Within transition-state theory on RPBE with r2SCAN+rVV10's prefactor, a single adsorbed molybdenum atom on (110)-oriented copper strained 3% in biaxial tension (remark: not checked against measurements; the adatom is metastable, as it's lower once it enters or rearranges the surface; the prefactor is assumed, and may be tenfold off; only a scale, as the barrier is under 3 kT) is found to have a k_ex per path, adatom ↔ surface atom (T = 400 °C) of 7.9e+10 s⁻¹.